According to ωB97M-V//ωB97X-D3(BJ), gaseous TeI2 (name: tellurium diiodide) (remark: not checked against measurements; probably a little low, as the bonds to iodine come out too short) has an EA_v of 1.29 eV and a vertical detachment energy of the anion of 3.52 eV.

According to ωB97X-D3(BJ), gaseous BCl2(StBu)⁻ (doublet, anion of: (tert-butanethiolato)dichloroborane) has a stockholder (Hirshfeld) charge on B of -0.11 e, a Hirshfeld charge per Cl atom of -0.25 e, a Hirshfeld charge on the tert-butanethiolato ligand of -0.37 e, a Hirshfeld spin density on B of 0.58, a Hirshfeld spin population on each Cl atom of 0.10 and a Hirshfeld spin population on the tert-butanethiolato ligand of 0.21.

At the r2SCAN+rVV10 level, tricarbonyl(1,3-cyclohexadiene)ruthenium adsorbed on bare RuO2(110) (intact molecule, surface coverage 0.85 nm^-2) (remark: partly dissociated, with a bond stretched by over 18%; the slab's magnetism is unchecked; the slab's magnetism is probably much exaggerated) shows a Bader charge on the adsorbate (net, positive for electron loss) of 1.23 e, a Φ(with adsorbate) − Φ(without adsorbate) of -1.23 eV and an absolute value of the Hirshfeld magnetic moment on the adsorbate of 0.05 Bohr magnetons.

At the scalar-relativistic r2SCAN level, the Ga–Tc pair (neutral atoms, isolated) (μ < 0 if Tc is δ−, lowest-energy electronic solution found) shows a μ at 2.2 Å separation of 0.59 D.

At the ωB97M(2)//PBE0-D3(BJ) level, the gas-phase reaction Sb(NCO)3 → Sb(NCO)2 + NCO (remark: not checked against measurements) shows a ΔH_diss(298 K) of the bond of 337.7 kJ mol⁻¹.

According to r2SCAN+rVV10, a rocksalt (RS) Al0.67Sc0.33N supercell with substitutional doping of 2.08 Ti per 100 cations and 2.08 C per 100 anions (zero pressure, one Al31Sc16TiCN47 SQS) has an average volume per cation of 18.79 Å3.

According to PBE0-D3(BJ)//ωB97X-D3(BJ), the gas-phase dissociative ionization e⁻ + ZrCp2Me → ZrCp2 + CH3⁺ + 2 e⁻ (remark: not checked against measurements) has a thermochemical threshold at 0 K of 12.78 eV.

According to DFT-PBEsol, rutile TiO2 with 1 Ge for Ti in 8 formula units ((110) film at +2% biaxial strain, space group Cm, the ideal rutile cell's axes a ≤ b) (remark: not checked against measurements; for one orientation of the dopants) has an a-axis length of 4.592 Å, a b-axis lattice constant of 4.592 Å, a c of 2.995 Å, a V/Z of 31.57 Å3 and a maximum deviation from 90° of the angles between lattice vectors of 1.6 degrees.

According to hybrid DFT (HSE06), V_O in a-In-Ga-Zn-O (In:Ga:Zn = 3:2:1) (average over 3 sites with 1 In + 2 Ga around the O site, E_F at the CBM, relative to ½O2) (remark: a learned potential made the glass; not checked against measurements; some of its traps are shallow in r2SCAN, and may ionise in a larger cell) has a formation energy of the defect in the 0 charge state of 3.90 eV.

At the DFT (r2SCAN) level, an O atom (bonded to 2 In and 1 Zn; to 2 In, 1 Ga and 1 Zn without the defect; 3.68 Å from the defect) at interstitial H (charge -1; as H on metal; nearest metals Zn at 1.7 Å, Ga at 1.8 Å, Ga at 3.0 Å, Zn at 3.3 Å and Ga at 3.3 Å) in melt-quenched amorphous InGaZnO4 (quench rate 3 K/ps) (remark: not checked against measurements; a learned potential made the glass; usually not the lowest form at this charge; includes a lasting rearrangement of the glass; without the cell's charged background, about 0.2 eV higher per unit of positive charge; with the core hole its sign may differ) shows an O 1s BE shift (initial state only) vs. mean O BE of the defect-free film of -0.71 eV and a change in the atom's initial-state O 1s binding energy on introducing the defect of -0.54 eV.

According to ωB97M-V without VV10//ωB97X-D3(BJ), gaseous ZrF(OH)2 (name: fluorodihydroxozirconium) has a molecular dipole moment of 2.76 D.

At the optB88-vdW//r2SCAN+rVV10 level, the reaction PhPO3H2 → C6H6O3P* + H* (by C-H scission; PhPO3H2 = phenylphosphonic acid) on bare Ru(0001) (1.01 nm² cell) (remark: not checked against measurements) shows a ΔE, separated reactants → adsorbed products of -2.75 eV.

According to rev-vdW-DF2 with HSE06 band edges, Zn on Nb's site in ferroelectric LiNbO3 (space group R3c) (with the pure elements as reservoirs) (remark: not checked against measurements) has a defect formation energy with E_F halfway between the VBM and CBM of 7.45 eV and a most stable charge state with the Fermi level at midgap of -3 e.

At the HSE06 + Boltzmann transport with a constant relaxation time level, γ-zirconium monohydride (crystal structure from r2SCAN) (remark: the same calculation in r2SCAN missed its lab check on Hall coefficients for a constant mean free path; the mean Hall coefficient's sign depends on the scattering that is assumed; so anisotropic that a polycrystal's value can lie far from the mean) shows a 295 K ordinary Hall coeff. (low field, B along a, − for electrons, + for holes) of -0.295 ×10⁻¹⁰ m³/C, a normal Hall coefficient at 295 K in a weak magnetic field parallel to c (negative for n-type conduction) of 1.82 ×10⁻¹⁰ m³/C and an ordinary ⟨R_H⟩ (295 K, B → 0, orientation average) of 0.411 ×10⁻¹⁰ m³/C.

According to r2SCAN+rVV10, a surface Ti atom (bonded to 8 Si, and to Cl and Zr of the adsorbate; level with the adsorbate-free surface's top heavy atom; one of 2 alike) beside intact adsorbed ZrCl4 on TiSi2(001) (Strukturbericht C54, clean surface) (surface coverage 0.64 nm⁻²) (remark: the thin slab distorts; the surface is metastable, as it has a lower form; partly dissociated, with a bond stretched by over 18%) has a min. Ti-Si bond distance of 2.59 Å, a longest Ti–Si bond of 2.86 Å, a Ti(surface)-Cl(adsorbate) bond distance of 2.45 Å and a Ti(surface)-Zr(adsorbate) bond distance of 3.16 Å.

At the r2SCAN with HSE06 band edges level, Fe on Al's site in α-Al2O3 (space group R-3c) (remark: this method missed its lab check on levels) shows a zero-phonon line energy E_ZPL for capture of a hole by the defect with charge -1 of 4.58 eV, a lattice relaxation energy for hole capture by the -1 charge state of 1.09 eV, an avg. phonon energy (h⁺ capture at q = -1) of 89 meV, a Huang–Rhys factor (lower bound) for hole capture in the -1 charge state of 12.2, a crossing-point barrier for nonradiative multiphonon hole capture by the center in charge state -1 of 2.82 eV and an emission bandwidth at room temperature for hole capture by a center of charge -1 of 0.76 eV.

According to DFT (r2SCAN), an O atom (bonded to 1 In and 2 Ga; 2.72 Å from the defect) at an O vacancy holding one H (charge -1; as H on metal; the missing O was bonded to 3 In and 1 Zn; nearest metals Ga at 1.6 Å, In at 1.7 Å, In at 2.4 Å, Zn at 3.0 Å and In at 3.6 Å) in non-crystalline In–Ga–Zn oxide with [In]:[Ga]:[Zn] = 2:1:1 (remark: such values missed their lab check; a learned potential made the glass; metals trap two of the electrons, and in HSE06 such forms are almost never as stable as charge +1) has a NQCC C_Q for ¹⁷O of 4.72 MHz and an EFG asymmetry parameter η of 0.57.

At the r2SCAN+rVV10 level, Be-doped monoclinic Hf0.5Zr0.5O2 (P21/c) with Be on 9.38% of cation sites and charge-compensating vacancies on 4.69% of O sites (zero pressure, one Zr15Hf14Be3O61 SQS) (remark: not checked against measurements) shows a mean optical dielectric constant of 4.48.

According to HSE06 on r2SCAN geometries, a Ga atom (bonded to 4 O; 3.42 Å from the defect) at an O vacancy (charge +2; the missing O was bonded to 1 In, 1 Ga and 2 Zn; nearest metals Zn at 1.7 Å, Zn at 2.1 Å, Ga at 2.3 Å, In at 2.7 Å and Zn at 3.1 Å) in amorphous In-Ga-Zn oxide (In:Ga:Zn = 1:1:4) (remark: such values missed their lab check; a learned potential made the glass; the sign means little, as η is near 1) has a ⁷¹Ga C_Q of -19.2 MHz.

According to rev-vdW-DF2, atomic C adsorbed on Ir(111) precovered with 7.8 CH per nm² (1.03 nm² cell) has a shortest C-Ir distance (adsorbate C, surface Ir) of 1.92 Å.

At the rev-vdW-DF2 level, SiH4_ads on nickel (111) (remark: this method missed its lab check; some starts fell apart, so it may be short-lived) shows an E_ad (negative = bound) of -1.83 eV.

According to r2SCAN+rVV10, Ir_1 on Mo(110) (unreacted adsorbed state) (remark: this method missed its lab check) has an energy required to remove the adatom from the surface to vacuum as a free atom of 7.42 eV.

At the r2SCAN + spin-orbit coupling level, Lu5Ir3 (space group P6_3/mcm) (crystal structure from r2SCAN) shows a (ρ₀λ)_a, constant mean free path of 37.6 ×10⁻¹⁶ Ω m², a c-axis ρ₀λ figure of merit in the constant-mean-free-path approximation of 31.4 ×10⁻¹⁶ Ω m² and a product of bulk resistivity and electron mean free path ρ_0λ (constant λ, conductivity averaged over directions) of 35.3 ×10⁻¹⁶ Ω m².

At the PW6B95-D3(BJ) on a saddle from the learned potential OrbMol-v2 level, the reaction of RhH(CO)4 with HCl to form RhCl(CO)4 and H2 in the gas phase (remark: not checked against measurements; DFT didn't confirm this saddle) shows a singlet transition-state energy without ZPE relative to the free reactants of 134.3 kJ mol⁻¹.